Computed values

Task: estimate the r²SCAN ΔSCF on r²SCAN+rVV10 geometries result for a surface Ru atom (bonded to 6 Al and 4 Ru, and to C of the adsorbate; 0.1 Å above the adsorbate-free surface's top heavy atom; one of 2 alike) beside reacted Co(CO)3(NO) (split into C2CoNO3 (on Al and Ru) and CO (on Ru)) on bare RuAl(110) (coverage 1.00 per nm²) (remark: its lab check passed, but had no case like this; other products may be lower).
Answer: XPS chemical shift of Ru 3d5/2 from the substrate component 0.39 eV, initial-state contribution to the Ru 3d5/2 core-level shift relative to the substrate peak 0.38 eV and final-state relaxation term in BE(Ru 3d5/2) − BE(substrate Ru 3d5/2) 0.01 eV